DFT results

## orthorhombic barium tungsten oxide (Ba$_2$WO$_5$) (space group Pnma, No. 62), gap: HSE06, wavelength: 589, thickness: 500
an independent-particle absorption spectrum (r2SCAN, shifted to HSE06's gap) results
calculated height of the onset of absorption above the band gap: 0.08 eV
refractive index at 589 nm: 2.12
birefringence at 589 nm: 0.037

## In2SnTe (space group I-42d)
an independent-particle absorption spectrum (r2SCAN, shifted to HSE06's gap) results
calculated height of the onset of absorption above the band gap: 0.10 eV
birefringence at 589 nm: 0.174
refractive index at 589 nm: 4.01